First-principles data

Within HSE06 hybrid DFT, orthorhombic Cu2I5Rb3 (Immm) is found to have a density ρ of 4.400 g/cm³, a nearest-neighbor distance averaged over all atoms of 3.058 Å, a unit cell dimension a of 4.513 Å, a lattice constant b of 6.549 Å, a cell parameter along the c axis of 25.99 Å and an average distance from Cu to its 5 nearest neighbors of 2.885 Å.
Within HSE06 hybrid DFT, trigonal Ba3Nb2O9Sr (P-3m1) is found to have a unit cell dimension a of 5.933 Å, a cell parameter along the c axis of 7.692 Å, a density ρ of 5.873 g/cm³, a nearest-neighbor distance averaged over all atoms of 2.159 Å, a minimum first-shell distance around O of 1.878 Å and a longest O–neighbour distance in the first coordination sphere of 2.149 Å.